| compound | space group | case | theory | remark | result |
|---|---|---|---|---|---|
| luzonite Ga₀.₇₅Al₀.₂₅As | P-43m | interstitial Ni, ordered phase of the alloy | r2SCAN with HSE06 band edges | a lower state may be missing | ZPL position for electron capture by a center of charge +1 1.30 eV; lattice relaxation energy for electron capture by the +1 charge state 0.14 eV; mean phonon energy E_ph for capture of an electron by the +1 charge state 26 meV; lower bound on the Huang–Rhys factor S for electron capture in charge state +1 5.3; classical energy barrier to non-radiative electron capture by the defect in charge state +1 2.40 eV; free-to-bound emission linewidth at 300 K (electron capture in charge state +1) 0.21 eV |
| ordered Ga₀.₇₅Al₀.₂₅P | P-43m | Ba replacing Ga, ordered phase of the alloy | HSE06 hybrid DFT | not checked against measurements | ZPL position for electron capture by a center of charge 0 1.32 eV; lattice relaxation energy for electron capture by the 0 charge state 0.28 eV; mean phonon energy E_ph for capture of an electron by the 0 charge state 22 meV; classical energy barrier to non-radiative electron capture by the defect in charge state 0 1.00 eV; PL peak position for radiative electron capture by the 0 charge state 1.05 eV; free-to-bound emission linewidth at 300 K (electron capture in charge state 0) 0.29 eV |
| ordered Hf₀.₅Zr₀.₅O₂ | Cmmm | Li replacing Zr | r2SCAN with HSE06 band edges + a polaron self-interaction correction | - | ZPL position for electron capture by a center of charge -2 4.10 eV; lattice relaxation energy for electron capture by the -2 charge state 1.55 eV; mean phonon energy E_ph for capture of an electron by the -2 charge state 54 meV; lower bound on the Huang–Rhys factor S for electron capture in charge state -2 28.8; classical energy barrier to non-radiative electron capture by the defect in charge state -2 1.05 eV; free-to-bound emission linewidth at 300 K (electron capture in charge state -2) 0.77 eV |
| tetragonal germanium dioxide | - | Nb replacing Ge | DD-RSH-CAM | this method missed its lab check on levels | ZPL energy for hole capture by the 0 charge state 3.71 eV; relaxation energy E_rel (hole capture, initial charge 0) 0.91 eV; mean energy of the phonons coupled to hole capture by a centre of charge 0 91 meV; S (Huang–Rhys, lower bound) for h⁺ capture at q = 0 10.0; ΔE_b (classical, nonradiative hole capture, q = 0) 2.15 eV; E_em (radiative h⁺ capture, initial charge 0) 2.80 eV |
| tetragonal BaTiO3 | P4mm | Au on Ba's site | r2SCAN with HSE06 band edges | the perfect host is probably unstable at 0 K; this method missed its lab check on levels | ZPL position for electron capture by a center of charge 0 1.98 eV; lattice relaxation energy for electron capture by the 0 charge state 1.65 eV; mean phonon energy E_ph for capture of an electron by the 0 charge state 42 meV; classical energy barrier to non-radiative electron capture by the defect in charge state 0 0.02 eV |
| ScAl7N8 | Cm | vanadium (V, which isn't a vacancy) on Sc's site, an ordered alloy | HSE06 hybrid DFT | this method missed its lab check on levels | ZPL position for electron capture by a center of charge +1 2.76 eV; lattice relaxation energy for electron capture by the +1 charge state 0.80 eV; mean phonon energy E_ph for capture of an electron by the +1 charge state 95 meV; lower bound on the Huang–Rhys factor S for electron capture in charge state +1 8.4; classical energy barrier to non-radiative electron capture by the defect in charge state +1 1.20 eV; PL peak position for radiative electron capture by the +1 charge state 1.96 eV |
| ordered In₀.₂₅Al₀.₇₅As | P-43m | Ba replacing Al, ordered phase of the alloy | HSE06 hybrid DFT | not checked against measurements | ZPL position for electron capture by a center of charge 0 1.35 eV; lattice relaxation energy for electron capture by the 0 charge state 0.25 eV; mean phonon energy E_ph for capture of an electron by the 0 charge state 22 meV; classical energy barrier to non-radiative electron capture by the defect in charge state 0 1.21 eV; PL peak position for radiative electron capture by the 0 charge state 1.10 eV; free-to-bound emission linewidth at 300 K (electron capture in charge state 0) 0.27 eV |
| ordered Mg₀.₇₅Cd₀.₂₅Te | P-43m | Sb replacing Mg, ordered phase of the alloy | HSE06 hybrid DFT | - | ZPL energy for hole capture by the 0 charge state 1.73 eV; relaxation energy E_rel (hole capture, initial charge 0) 0.82 eV; mean energy of the phonons coupled to hole capture by a centre of charge 0 12 meV; S (Huang–Rhys, lower bound) for h⁺ capture at q = 0 67.7; ΔE_b (classical, nonradiative hole capture, q = 0) 0.26 eV; E_em (radiative h⁺ capture, initial charge 0) 0.92 eV |
| Al7BN8 | Cm | Nb on B's site, an ordered alloy | DD-RSH-CAM | - | ZPL position for electron capture by a center of charge +2 3.02 eV; lattice relaxation energy for electron capture by the +2 charge state 0.89 eV; mean phonon energy E_ph for capture of an electron by the +2 charge state 96 meV; lower bound on the Huang–Rhys factor S for electron capture in charge state +2 9.3; classical energy barrier to non-radiative electron capture by the defect in charge state +2 1.27 eV; PL peak position for radiative electron capture by the +2 charge state 2.13 eV |
| hafnium silicate | I4₁/amd | interstitial Pt | HSE06 hybrid DFT | a lower state may be missing; a charge may not be stable; this method missed its lab check on levels | ZPL position for electron capture by a center of charge +1 4.20 eV; lattice relaxation energy for electron capture by the +1 charge state 1.66 eV; mean phonon energy E_ph for capture of an electron by the +1 charge state 63 meV; lower bound on the Huang–Rhys factor S for electron capture in charge state +1 26.3; classical energy barrier to non-radiative electron capture by the defect in charge state +1 0.97 eV; PL peak position for radiative electron capture by the +1 charge state 2.54 eV |
| 3R-molybdenum disulfide | - | Ag replacing Mo | HSE06 hybrid DFT | - | ZPL position for electron capture by a center of charge 0 0.91 eV; lattice relaxation energy for electron capture by the 0 charge state 0.03 eV; PL peak position for radiative electron capture by the 0 charge state 0.87 eV; free-to-bound emission linewidth at 300 K (electron capture in charge state 0) 0.10 eV |
| cubic boron arsenide | F-43m | Ca replacing B | DD-RSH-CAM | this method missed its lab check on levels | ZPL position for electron capture by a center of charge 0 1.05 eV; lattice relaxation energy for electron capture by the 0 charge state 0.22 eV; mean phonon energy E_ph for capture of an electron by the 0 charge state 33 meV; classical energy barrier to non-radiative electron capture by the defect in charge state 0 0.80 eV; PL peak position for radiative electron capture by the 0 charge state 0.83 eV; free-to-bound emission linewidth at 300 K (electron capture in charge state 0) 0.27 eV |
| YAG garnet | - | interstitial Fe | r2SCAN with HSE06 band edges | a lower state may be missing; an unsure finite-size correction | ZPL position for electron capture by a center of charge +3 4.09 eV; lattice relaxation energy for electron capture by the +3 charge state 1.11 eV; mean phonon energy E_ph for capture of an electron by the +3 charge state 74 meV; lower bound on the Huang–Rhys factor S for electron capture in charge state +3 15.0; classical energy barrier to non-radiative electron capture by the defect in charge state +3 2.00 eV; free-to-bound emission linewidth at 300 K (electron capture in charge state +3) 0.71 eV |
| ordered In₀.₂₅Al₀.₇₅P | P-43m | interstitial Ti, ordered phase of the alloy | r2SCAN with HSE06 band edges | a lower state may be missing | ZPL position for electron capture by a center of charge +2 1.52 eV; lattice relaxation energy for electron capture by the +2 charge state 0.15 eV; mean phonon energy E_ph for capture of an electron by the +2 charge state 41 meV; lower bound on the Huang–Rhys factor S for electron capture in charge state +2 3.5; classical energy barrier to non-radiative electron capture by the defect in charge state +2 3.25 eV; free-to-bound emission linewidth at 300 K (electron capture in charge state +2) 0.22 eV |
| CuAu-ordered Ga₀.₅Al₀.₅As | P-4m2 | vanadium replacing Al, ordered phase of the alloy | HSE06 hybrid DFT | this method missed its lab check on levels | ZPL energy for hole capture by the -1 charge state 1.44 eV; relaxation energy E_rel (hole capture, initial charge -1) 0.19 eV; mean energy of the phonons coupled to hole capture by a centre of charge -1 25 meV; S (Huang–Rhys, lower bound) for h⁺ capture at q = -1 7.8; ΔE_b (classical, nonradiative hole capture, q = -1) 2.00 eV; E_em (radiative h⁺ capture, initial charge -1) 1.25 eV |
| BN | F-43m | Ca on B's site | HSE06 hybrid DFT | not converged with the cell's size; not checked against measurements | ZPL position for electron capture by a center of charge 0 4.36 eV; lattice relaxation energy for electron capture by the 0 charge state 0.66 eV; mean phonon energy E_ph for capture of an electron by the 0 charge state 102 meV; lower bound on the Huang–Rhys factor S for electron capture in charge state 0 6.5; classical energy barrier to non-radiative electron capture by the defect in charge state 0 5.16 eV; PL peak position for radiative electron capture by the 0 charge state 3.70 eV |
| zircon (ZrSiO₄) | - | Rh replacing Zr | DD-RSH-CAM | - | ZPL position for electron capture by a center of charge 0 5.72 eV; lattice relaxation energy for electron capture by the 0 charge state 0.87 eV; mean phonon energy E_ph for capture of an electron by the 0 charge state 97 meV; lower bound on the Huang–Rhys factor S for electron capture in charge state 0 9.0; classical energy barrier to non-radiative electron capture by the defect in charge state 0 6.77 eV; PL peak position for radiative electron capture by the 0 charge state 4.85 eV |
| bixbyite scandium oxide | - | Br replacing O | HSE06 hybrid DFT | this method missed its lab check on levels | ZPL energy for hole capture by the 0 charge state 5.01 eV; relaxation energy E_rel (hole capture, initial charge 0) 1.08 eV; mean energy of the phonons coupled to hole capture by a centre of charge 0 62 meV; S (Huang–Rhys, lower bound) for h⁺ capture at q = 0 17.4; ΔE_b (classical, nonradiative hole capture, q = 0) 3.55 eV; E_em (radiative h⁺ capture, initial charge 0) 3.92 eV |